Computed values

With DFT-r2SCAN, we obtain for Ba1 Ga2 Ge2 [I4/mmm] an energy of formation of -0.4 eV per atom.
Calculations on K1 Pb3 [Pm$\bar{3}$m] with DFT-r2SCAN yield an energy of formation of -0.1 eV per atom.
Measurements on MnCl2 (scacchite, R-3m) find a formation enthalpy of -481.3 kJ/mol (298.15 K). With PBE+U, we obtain for MnCl2 [I-42d] an energy of formation of -1.6 eV per atom.
With DFT-r2SCAN, we obtain for K2 O6 Re1 Tl1 [Fm$\bar{3}$m] an energy of formation of -1.6 eV per atom.
Calculations on Cd2AuScTe4 [R3m] with DFT-r2SCAN yield an energy of formation of -0.7 eV per atom.
With r²SCAN+rVV10, we obtain for As1 Cs1 Rb2 [Fm$\bar{3}$m] an energy of formation of -0.4 eV per atom.
With DFT-PBE, we obtain for Ge2 Pr1 Ru2 [I4/mmm] an energy of formation of -0.6 eV per atom.
Calculations on Cr1 O5 Si2 [Imma] with r²SCAN+U yield an energy of formation of -2.8 eV per atom.
Calculations on BeH(BH4) [C2] with DFT-r2SCAN yield an energy of formation of -0.1 eV per atom.
With r²SCAN+rVV10, we obtain for PbZrF8 [Pc] an energy of formation of -3.1 eV per atom.
Experimentally, NaBO2 (R-3c) has a formation enthalpy of -977 kJ/mol (298 K). With r²SCAN+rVV10, we obtain for NaBO2 [P21/c] an energy of formation of -2.4 eV per atom.
With DFT-r2SCAN, we obtain for Co1 Ga1 Mn2 [R$\bar{3}$m] an energy of formation of -0.2 eV per atom.
Calculations on CsYF3 [Pm-3m] with DFT-r2SCAN yield an energy of formation of -3.3 eV per atom.
With DFT-r2SCAN, we obtain for H2 Mg1 O4 [P2$_{1}$/c] (spin polarization neglected) an energy of formation of -1.1 eV per atom.
Measurements on Mg(OH)2 (P-3m1) find a formation enthalpy of -924.54 kJ/mol (298.15 K). Calculations on Mg(OH)2 [Cmc21] with r²SCAN+U+rVV10 yield an energy of formation of -1.9 eV per atom.
Calculations on F6 Pd1 Ti1 [R$\bar{3}$] with DFT-HSE06 yield an energy of formation of -2.8 eV per atom.